Computed values

F2H3K3O8S2 (C2) by DFT (r2SCAN) => slope of E_g versus pressure 181 meV/GPa, calculated hydrostatic deformation potential of the gap (dE_g/dlnV) -4.26 eV, calculated volume deformation potential of the minimum direct band gap -4.43 eV, inverse volume compressibility 23.5 GPa
PdRh2Sc6 (Fmmm) by DFT (r2SCAN) => rhodium site moment 0.12 μ_B, palladium site moment 0.09 μ_B
La2Pd3Ga4Ge (P-4m2) by DFT (r2SCAN) => mean net atomic charge of La from Bader analysis 1.58 e, mean net atomic charge of Pd from Bader analysis -1.01 e, mean net atomic charge of Ga from Bader analysis 0.10 e, mean net atomic charge of Ge from Bader analysis -0.52 e
fresnoite-type Na2O8P2V by r2SCAN+U => electron DOS effective mass 23 m_0, N_c at room temperature 2.8e+21 cm⁻³, CB1–CB2 separation within the CBM spin channel 0.00 eV, hole effective mass 6.4 m_0, valence-band density-of-states effective mass 8.4 m_0, hole effective density of states (Nv) at room temperature 6.1e+20 cm⁻³
Ag6ScZr (Pmm2) by DFT (r2SCAN) => elastic modulus c44 40.5 GPa, elastic modulus c55 29.6 GPa, elastic modulus c66 28.5 GPa
Cu3Pt3Zn2 (Pmmm) by DFT (r2SCAN) => closest Cu–Cu contact distance 2.59 Å, shortest Pt–Zn distance 2.61 Å, shortest Pt–Cu distance 2.62 Å
C10H11BrO (P2_1) by r2SCAN with spin–orbit coupling => bandgap (r2SCAN, SOC included) 4.48 eV
BaCa3Se4 (P4/mmm) by r2SCAN+rVV10 => effective mass of conduction electrons within the a–b plane 0.31 m_0, electron effective mass m_e* along the c direction 1.9 m_0